transition-state theory on optB88-vdW//r²SCAN+rVV10 run on amorphous SiO2 with 4.1 OH per nm², reaction O-H* + Ru(acac)3 → O-Ru(acac)2* + Hacac (Ru(acac)3 = tris(acetylacetonato)ruthenium) at a full inhibitor layer of (dimethylamino)trimethylsilane (bound by SiMe3(NMe2) + H* → SiC3H9* + C2H7N; 2.8 per nm²), less one molecule per cell,, 1.45 nm² cell, gas at 10 Pa (remark: not checked against measurements; crowded by its periodic images; from a constrained structure, not a true saddle; one patch of a glass that a learned potential made; the slab has a lower form; the top may be a constrained point on the way into the layer; with estimated vibrations) finished: log10 of the net rate per site in s⁻¹ at 150 °C, ignoring competing reactions = -11.8, log10 of the net rate per site in s⁻¹ at 250 °C, ignoring competing reactions = -10.4, log10 of the net rate per site in s⁻¹ at 350 °C, ignoring competing reactions = -9.4
transition-state theory on HSE06-D3(BJ)//r²SCAN+rVV10 run on amorphous HfO₂ with 6.7 OH/nm², reaction O-H* + CoCp(CO)2 → O-Co(CO)2* + CpH (CoCp(CO)2 = dicarbonyl(cyclopentadienyl)cobalt), in-plane cell area 1.19 nm², pressure of the gas 10 Pa (remark: r2SCAN+rVV10 missed its lab check on sticking probabilities; one patch of a glass that a learned potential made; other bonds change too; the saddle may be that of another motion; with estimated vibrations) finished: log10 of the net rate per site in s⁻¹ at 150 °C, ignoring competing reactions = -13.3, log10 of the net rate per site in s⁻¹ at 250 °C, ignoring competing reactions = -10.9, log10 of the net rate per site in s⁻¹ at 350 °C, ignoring competing reactions = -9.2, log10 of the net rate per site in s⁻¹ at 450 °C, ignoring competing reactions = -8.0
transition-state theory on r²SCAN+rVV10 run on bare Cu(111), reaction Ru(PhEt)(Et-chd) → Ru(PhEt)* + Et-chd* (Ru(PhEt)(Et-chd) = (1-ethyl-1,4-cyclohexadiene)(ethylbenzene)ruthenium) at a full inhibitor layer of acetylacetone (enol) (bound by Hacac → C5H7O2* + ½ H2; 2.7 per nm²), 1.48 nm² cell, gas at 10 Pa (remark: not checked against measurements; a by-product's leaving isn't counted; a spectator ligand has slipped on or left its metal; an unconfirmed saddle; the inhibitors move aside, over an unknown barrier; with estimated vibrations) finished: log10 of the net rate per site in s⁻¹ at 150 °C, ignoring competing reactions = -20.9, log10 of the net rate per site in s⁻¹ at 250 °C, ignoring competing reactions = -16.8, log10 of the net rate per site in s⁻¹ at 350 °C, ignoring competing reactions = -14.0
transition-state theory on optB88-vdW//r²SCAN+rVV10 run on clean TiN(100) surface, reaction C2H5S* → C2H5* + S* at a full inhibitor layer of diethyl disulfide (bound by Et2S2 → 2 C2H5S*; 2.8 per nm²), 1.78 nm² of surface per supercell (remark: r2SCAN+rVV10 missed its lab check on layers' densities and losses; a lower path may exist; the loss may only thin the layer; the product can fall back, so it assumes a further step that takes 1 s; the products may lie far above their lowest places; with estimated vibrations) finished: log10 of the net rate per site in s⁻¹ at 150 °C, ignoring competing reactions = -15.8, log10 of the net rate per site in s⁻¹ at 250 °C, ignoring competing reactions = -12.7, log10 of the net rate per site in s⁻¹ at 350 °C, ignoring competing reactions = -10.7, log10 of the net rate per site in s⁻¹ at 450 °C, ignoring competing reactions = -9.2
transition-state theory on ωB97M-V//r²SCAN+rVV10 run on OH-terminated a-Ta₂O₅ (4.7 groups/nm²) following O–H* + Mo[NC(CH3)3]2[N(CH3)2]2(g) → O–Mo[NC(CH3)3]2[N(CH3)2]* + HN(CH3)2(g), reaction Mo(NtBu)2(NMe2)* + H2 → MoH(NtBu)(NHtBu)(NMe2)*, in-plane cell area 1.27 nm², pressure of the gas 10 Pa (remark: not checked against measurements; one patch of a glass that a learned potential made; the product can fall back, so it assumes a further step that takes 1 s; the reference surface relaxed to a lower form; the slab has a lower form; with estimated vibrations) finished: log10 of the net rate per site in s⁻¹ at 150 °C, ignoring competing reactions = -16.6, log10 of the net rate per site in s⁻¹ at 250 °C, ignoring competing reactions = -13.0, log10 of the net rate per site in s⁻¹ at 350 °C, ignoring competing reactions = -10.8, log10 of the net rate per site in s⁻¹ at 450 °C, ignoring competing reactions = -10.8
transition-state theory on HSE06-D3(BJ)//r²SCAN+rVV10 run on H-terminated Si(110) (one H per top-layer Si atom), reaction Si-H* + MoCl5 → Si-Cl* + MoHCl4, in-plane cell area 1.25 nm², pressure of the gas 10 Pa (remark: r2SCAN+rVV10 missed its lab check on sticking probabilities; its electronic state is in doubt) finished: log10 of the net rate per site in s⁻¹ at 150 °C, ignoring competing reactions = -3.9, log10 of the net rate per site in s⁻¹ at 250 °C, ignoring competing reactions = -3.3, log10 of the net rate per site in s⁻¹ at 350 °C, ignoring competing reactions = -2.8, log10 of the net rate per site in s⁻¹ at 450 °C, ignoring competing reactions = -2.4
transition-state theory on rev-vdW-DF2//r²SCAN+rVV10 run on clean ruthenium (0001) surface, reaction [C4H10O3P]H* + HfCl4 → [C4H10O3P]HfCl3* + HCl at a full inhibitor layer of butylphosphonic acid (bound by BuPO3H2 → PC4H10O3* + ½ H2; 5.7 per nm²), less one molecule per cell,, in-plane cell area 1.57 nm², pressure of the gas 10 Pa (remark: not checked against measurements; a higher saddle may lie on the way; from a constrained structure, not a true saddle; the reference layer relaxed to a lower form; the top may be a constrained point on the way into the layer; with estimated vibrations) finished: log10 of the net rate per site in s⁻¹ at 150 °C, ignoring competing reactions = -14.0, log10 of the net rate per site in s⁻¹ at 250 °C, ignoring competing reactions = -11.3, log10 of the net rate per site in s⁻¹ at 350 °C, ignoring competing reactions = -9.5
transition-state theory on optB88-vdW//r²SCAN+rVV10 run on hydroxylated (0001) face of hexagonal La₂O₃ at an areal OH density of 10.0 nm⁻², reaction C6H6N* + H* → aniline at a full inhibitor layer of aniline (bound by aniline + OH* → C6H6N* + H2O; 3.3 per nm²), 1.20 nm² of surface per supercell (remark: r2SCAN+rVV10 missed its lab check on layers' densities and losses; other bonds change too; the loss may only thin the layer; the slab has a lower form; the surface has many forms, and lower ones may exist) finished: log10 of the net rate per site in s⁻¹ at 150 °C, ignoring competing reactions = 1.7, log10 of the net rate per site in s⁻¹ at 250 °C, ignoring competing reactions = 4.9, log10 of the net rate per site in s⁻¹ at 350 °C, ignoring competing reactions = 7.0, log10 of the net rate per site in s⁻¹ at 450 °C, ignoring competing reactions = 8.4
transition-state theory on rev-vdW-DF2//r²SCAN+rVV10 run on wurtzite CoO(0001) with 5.7 bridging OH per nm² (a model of cobalt's native oxide), reaction O-H* + MoO2Cl2 → O-MoO2Cl* + HCl at a full inhibitor layer of aniline (bound by aniline + OH* → C6H6N* + H2O; 3.6 per nm²), less one molecule per cell,, 1.40 nm² cell, gas at 10 Pa (remark: not checked against measurements; the reference layer relaxed to a lower form; this method nearly closes the oxide's gap; with estimated vibrations) finished: log10 of the net rate per site in s⁻¹ at 250 °C, ignoring competing reactions = 0.3, log10 of the net rate per site in s⁻¹ at 400 °C, ignoring competing reactions = 2.9, log10 of the net rate per site in s⁻¹ at 550 °C, ignoring competing reactions = 2.9
transition-state theory on optB88-vdW//r²SCAN+rVV10 run on clean tungsten (110) surface, reaction Hf(NMe2)4 → C8H23HfN4* + H* (by C-H scission; Hf(NMe2)4 = tetrakis(dimethylamido)hafnium) at a full inhibitor layer of 1-octanethiol (bound by OctSH → C8H17S* + ½ H2; 6.1 per nm²), in-plane cell area 1.48 nm², pressure of the gas 10 Pa (remark: not checked against measurements; from a constrained structure, not a true saddle; the final products' energy is unknown; with estimated vibrations) finished: log10 of the net rate per site in s⁻¹ at 150 °C, ignoring competing reactions = -147.4, log10 of the net rate per site in s⁻¹ at 250 °C, ignoring competing reactions = -120.6, log10 of the net rate per site in s⁻¹ at 350 °C, ignoring competing reactions = -102.3
transition-state theory on r²SCAN+rVV10 run on hydroxylated rutile SnO₂(110) (4.7 terminal and 4.7 bridging OH per nm²), reaction O-H* + MoCl5 → O-MoCl4* + HCl, in-plane cell area 1.29 nm², pressure of the gas 10 Pa (remark: this method missed its lab check on sticking probabilities; includes a surface proton's move; other bonds change too; sensitive to the slab's thickness; the saddle may be that of another motion) finished: log10 of the net rate per site in s⁻¹ at 150 °C, ignoring competing reactions = 3.8, log10 of the net rate per site in s⁻¹ at 250 °C, ignoring competing reactions = 4.1, log10 of the net rate per site in s⁻¹ at 350 °C, ignoring competing reactions = 4.1, log10 of the net rate per site in s⁻¹ at 450 °C, ignoring competing reactions = 4.1
transition-state theory on rev-vdW-DF2//r²SCAN+rVV10 run on clean platinum (111) surface, reaction [C4H9O3P]H* + HfCl4 → [C4H9O3P]HfCl3* + HCl at a full inhibitor layer of butylphosphonic acid (bound by BuPO3H2 → PC4H10O3* + ½ H2; 4.8 per nm²), in-plane cell area 1.67 nm², pressure of the gas 10 Pa (remark: not checked against measurements; from a constrained structure, not a true saddle; with estimated vibrations) finished: log10 of the net rate per site in s⁻¹ at 150 °C, ignoring competing reactions = -0.5, log10 of the net rate per site in s⁻¹ at 250 °C, ignoring competing reactions = -0.5, log10 of the net rate per site in s⁻¹ at 350 °C, ignoring competing reactions = -0.4
transition-state theory on optB88-vdW//r²SCAN+rVV10 run on amorphous Al₂O₃ with 7.2 OH/nm², reaction O-H* + MoO2Cl2 → O-MoO2Cl* + HCl at a full inhibitor layer of (dimethylamino)dimethyl(3,3,3-trifluoropropyl)silane (bound by SiMe2(C2H4CF3)(NMe2) + H* → SiC5H10F3* + C2H7N; 1.8 per nm²), less one molecule per cell,, in-plane cell area 1.11 nm², pressure of the gas 10 Pa (remark: not checked against measurements; one patch of a glass that a learned potential made; the slab has a lower form; with estimated vibrations) finished: log10 of the net rate per site in s⁻¹ at 250 °C, ignoring competing reactions = 4.2, log10 of the net rate per site in s⁻¹ at 400 °C, ignoring competing reactions = 4.1, log10 of the net rate per site in s⁻¹ at 550 °C, ignoring competing reactions = 3.7
transition-state theory on r²SCAN+rVV10 run on Mo(110), with half a layer of O in threefold hollows (2×1), reaction [C6H6N]* + HfCl4 → Cl* + [C6H6N]HfCl3* at a full inhibitor layer of aniline (bound by aniline → C6H6N* + ½ H2; 3.9 per nm²), 1.82 nm² cell, gas at 10 Pa (remark: not checked against measurements; from a constrained structure, not a true saddle; the top may be a constrained point on the way into the layer; with estimated vibrations) finished: log10 of the net rate per site in s⁻¹ at 150 °C, ignoring competing reactions = -10.4, log10 of the net rate per site in s⁻¹ at 250 °C, ignoring competing reactions = -8.5, log10 of the net rate per site in s⁻¹ at 350 °C, ignoring competing reactions = -7.1
transition-state theory on rev-vdW-DF2//r²SCAN+rVV10 run on bare NiAl(110), reaction Ru(dmbd)(CO)3 → Ru(dmbd)(CO)2* + CO* (Ru(dmbd)(CO)3 = tricarbonyl(2,3-dimethylbutadiene)ruthenium), 0.92 nm² cell, gas at 10 Pa (remark: this method missed its lab check on sticking probabilities; a higher saddle may lie on the way; the adsorbed molecule has a nearly broken bond; the product can fall back, so it assumes a further step that takes 1 s) finished: log10 of the net rate per site in s⁻¹ at 150 °C, ignoring competing reactions = 4.2, log10 of the net rate per site in s⁻¹ at 250 °C, ignoring competing reactions = 2.7, log10 of the net rate per site in s⁻¹ at 350 °C, ignoring competing reactions = -0.4, log10 of the net rate per site in s⁻¹ at 450 °C, ignoring competing reactions = -2.6
transition-state theory on optB88-vdW//r²SCAN+rVV10 run on amorphous TiO₂ with 4.1 OH/nm², reaction O-H* + TiCl4 → O-TiCl3* + HCl at a full inhibitor layer of (dimethylamino)trimethylsilane (bound by SiMe3(NMe2) + H* → SiC3H9* + C2H7N; 3.4 per nm²), less one molecule per cell,, in-plane cell area 1.46 nm², pressure of the gas 10 Pa (remark: not checked against measurements; one patch of a glass that a learned potential made; with estimated vibrations) finished: log10 of the net rate per site in s⁻¹ at 150 °C, ignoring competing reactions = 2.6, log10 of the net rate per site in s⁻¹ at 250 °C, ignoring competing reactions = 1.9, log10 of the net rate per site in s⁻¹ at 350 °C, ignoring competing reactions = 1.4
transition-state theory on rev-vdW-DF2//r²SCAN+rVV10 run on bare TaN(100) (cubic, distorted), reaction Ru(dmbd)(CO)3 → Ru(dmbd)(CO)2* + CO* (Ru(dmbd)(CO)3 = tricarbonyl(2,3-dimethylbutadiene)ruthenium), in-plane cell area 1.54 nm², pressure of the gas 10 Pa (remark: this method missed its lab check on sticking probabilities; a lower path may exist; a structure isn't fully relaxed; an unconfirmed saddle; includes a rearrangement of the surface; its electronic state is in doubt; the adsorbed molecule has a nearly broken bond; the ideal slab's distortion is peculiar to this cell; the product can fall back, so it assumes a further step that takes 1 s; with estimated vibrations) finished: log10 of the net rate per site in s⁻¹ at 150 °C, ignoring competing reactions = -1.4, log10 of the net rate per site in s⁻¹ at 250 °C, ignoring competing reactions = -1.0, log10 of the net rate per site in s⁻¹ at 350 °C, ignoring competing reactions = -0.7, log10 of the net rate per site in s⁻¹ at 450 °C, ignoring competing reactions = -0.6
transition-state theory on r²SCAN+rVV10 run on disordered RuO₂ on Ru(0001) with an OH density of 3.8 nm⁻² (ruthenium native-oxide model), reaction Zr(NMe2)4 → C8H23N4Zr* + H* (by C-H scission; Zr(NMe2)4 = tetrakis(dimethylamido)zirconium), in-plane cell area 1.57 nm², pressure of the gas 10 Pa (remark: this method missed its lab check on sticking probabilities; includes a change of the surface's moments; includes a rearrangement of the surface; its electronic state is in doubt; one patch of a glass that a learned potential made; the product can fall back, so it assumes a further step that takes 1 s; with estimated vibrations) finished: log10 of the net rate per site in s⁻¹ at 150 °C, ignoring competing reactions = -3.9, log10 of the net rate per site in s⁻¹ at 250 °C, ignoring competing reactions = -0.7, log10 of the net rate per site in s⁻¹ at 350 °C, ignoring competing reactions = 1.3, log10 of the net rate per site in s⁻¹ at 450 °C, ignoring competing reactions = 1.6